DFT results

We ran PBEsol on HSE06 geometries on a Cu-for-Si substitution (CuSi) in α-quartz SiO₂ (charge -2, spin 1/2, about C2 symmetry, nucleus: Cu with 4 O at 1.87 to 1.93 Å, part of the defect and with the most spin) (remark: transition-metal guests' couplings missed their lab check; the orbital term is left out, and may be large) and found that its ⁶³Cu anisotropic hyperfine constant b (A∥ = a + 2b) is -228 MHz.